{"formula": "RbBe2BO3F2", "sg": "#155", "case": "with the lattice vectors of KBe2BO3F2", "xc": "GGA-PBE", "mean nearest-neighbour (NN) spacing [angstrom]": 1.608, "average nearest-neighbor distance at the 6-coordinate Rb site [angstrom]": 2.818}